{"compound": "tetragonal In3MnPt12", "space_group": "No. 123", "system": "neutral Vac_In defect (site 2 of 2), pure-element reservoirs, 32-atom supercell", "method": "DFT-r2SCAN", "remark": "doubtful: it includes the strain energy of another functional's geometry", "E_f [eV]": 2.48}